{"formula": "Fe₅CoAl₃Si₃", "sg": "Imm2, #44", "xc": "TM", "remark": "doubtful: it includes the strain energy of another functional's geometry", "ΔE_mix vs. Fm3̄m Co₂AlSi and Fm3̄m Fe₂AlSi [meV atom⁻¹]": -24.88}